Computed values

a pair of neutral Re and Os atoms in vacuum (lowest electronic state found, relative to the separated-atom limit) was studied in scalar-relativistic PBE0 (remark: not checked against measurements), where its interaction energy (0.45 Å apart) equals 7501.1 eV, its interaction energy (0.5 Å apart) equals 5274.8 eV, its interaction energy (0.6 Å apart) equals 2658.4 eV, its interaction energy (0.7 Å apart) equals 1445.8 eV, its interaction energy (0.8 Å apart) equals 821.1 eV and its interaction energy (0.9 Å apart) equals 478.2 eV.
Within scalar-relativistic MP2, a pair of neutral Os and Ir atoms in vacuum (lowest electronic state found, relative to the separated-atom limit) (remark: not checked against measurements; lacks spin-orbit coupling, which matters here; less sure, as one determinant describes the pair poorly; far from CCSD(T), as second order isn't enough) is found to have an interaction energy (2 Å apart) of -4.719 eV.
a pair of neutral Tc and Re atoms in vacuum (lowest electronic state found, relative to the separated-atom limit) was studied in scalar-relativistic r2SCAN (remark: not checked against measurements; r2SCAN's free Tc atom has a configuration that isn't the lowest in CCSD(T); lacks spin-orbit coupling, which matters here), where its interaction energy (1.8 Å apart) equals -1.795 eV and its interaction energy (2 Å apart) equals -2.986 eV.